Computed values

Task: estimate the r2SCAN+rVV10 result for a (11-20)-oriented Cr2InCl6 surface (space group P-31m) (t_film = 12.4 Å).
Answer: conduction band minimum below the vacuum level 5.6 eV